Computed values

Task: estimate the r²SCAN+rVV10 with PBEsol's Born charges and ε∞ result for GdScO3 (perovskite) ((111) epilayer, in-plane strain +2%, space group P21/c, pseudocubic a ≤ b ≤ c, monodomain, strain clamped, T = 0 K) (remark: not checked against measurements).
Answer: large-signal out-of-plane permittivity over ±1 MV/cm 26.3, field-induced polarization perpendicular to the film at 1 MV/cm 2.24 μC/cm2 and electrostatic energy density stored at 1 MV/cm along the film normal 1.12 J/cm³